DFT results

When the reaction La-O-H* + Ti(OMe)4 → La-O-Ti(OMe)3* + MeOH (next cycle's ligand exchange; following O-H* + LaCp3 → O-La(C5H5)2* + CpH and then O-La(C5H5)2* + H2O → O-La(C5H5)(OH)* + CpH and then O-La(C5H5)(OH)* + H2O → O-La(OH)2* + CpH; the grafted La is bonded to two O and two OH of the surface) on α-cristobalite SiO2(101) with 4.9 single silanols per nm² (1.63 nm² cell) is calculated with HSE06-D3(BJ)//r2SCAN+rVV10 (remark: r2SCAN+rVV10 missed its lab check on barriers; the starting surface has a lower form), the Ea (from the adsorbed state) is 0.74 eV, the ETS relative to the separated reactants is -1.55 eV, the reverse barrier height measured from the adsorbed product state is 0.27 eV and the overall barrier height including desorption, max(Ej − Ei) over all states i and later states j is 1.08 eV.